Simulation summary

formula	case	functional	result
the second intermediate in the aqueous cleavage of the Ge-O bond of Ge(OH)3-OSiH3 (a cluster model of SiGe's oxide) by HF	6 further explicit waters, etchant at 1 mol/L, associative path; at this point: adduct	B3LYP-D4/C-PCM	distance between the central Ge and the leaving O 2.013 Å; new Ge–F bond length 1.835 Å; angle between the newly formed bond and the leaving-group bond 177 degrees
first transition state for Ge–O bond cleavage in Ge(OH)3-OGe(OH)3 (GeO2 cluster model) by H3PO4 in water	1 further explicit water, etchant at 1 mol/L, associative path; at this point: Ge-O forms and H transfer	B3LYP-D4/C-PCM	distance between the central Ge and the leaving O 1.811 Å; magnitude of the imaginary frequency ν‡ 266 cm-1; length of the partially formed Ge-O bond 2.134 Å; ∠(forming bond, bond to LG) 85 degrees
first transition state in the aqueous cleavage of the Ge-O bond of Ge(GeH3)2(OH)-OGeH3 (a cluster model of germanium's native oxide) by HF	3 further explicit waters, etchant at 1 mol/L, associative path; at this point: Ge-F forms and H transfer	B3LYP-D4/C-PCM	distance between the central Ge and the leaving O 1.884 Å; magnitude of the imaginary frequency ν‡ 552 cm-1; length of the partially formed Ge-F bond 2.203 Å; ∠(forming bond, bond to LG) 84 degrees